Calculated properties

r²SCAN with independent particles and HSE06's gap, at 589 nm gives fergusonite yttrium niobate in C2/c, #15 (gap: HSE06, wavelength: 589, thickness: 500) a sub-direct-gap refractive index n(589 nm) of 2.14 and a birefringence at 589 nm (if below the direct band gap) of 0.118.

r²SCAN with independent particles and HSE06's gap, at 589 nm predicts that HfO2 in P42/nmc (gap: HSE06, wavelength: 589, thickness: 500) has a sub-direct-gap refractive index n(589 nm) of 2.14 and a birefringence at 589 nm (if below the direct band gap) of 0.094.

r²SCAN with independent particles and HSE06's gap, at 589 nm predicts that Mg2AlNbO6 in R3, #146 (gap: HSE06, wavelength: 589, thickness: 500) has a sub-direct-gap refractive index n(589 nm) of 1.96 and a birefringence at 589 nm (if below the direct band gap) of 0.091.

r²SCAN with independent particles and HSE06's gap, at 589 nm gives manganese orthosilicate in Fddd, #70 (gap: HSE06, wavelength: 589, thickness: 500) a sub-direct-gap refractive index n(589 nm) of 1.88 and a birefringence at 589 nm (if below the direct band gap) of 0.029.